Calculated properties

* Mg3S2SeTeZn (Pmm2, #25): LMBJ computed band-gap energy 2.60 eV
* IO4Rb (I41/a, #88): BLYP computed smallest direct gap 2.840 eV
* CoNiGe4 (cobalt nickel germanide) (Fmmm, #69), Sn on the Ge site, on 1 of 16 sublattice sites: optB88-vdW DOS within ~0.4 eV of E_F 0.408 states/eV per atom
* IrGe4 (Ccce), (001) surface, 11.4 Å film: DFT (r2SCAN) average nearest-neighbor distance ⟨d_NN⟩ 2.461 Å, extent of the slab's atomic coordinates along the surface normal 10.03 Å, shortest interatomic contact 2.368 Å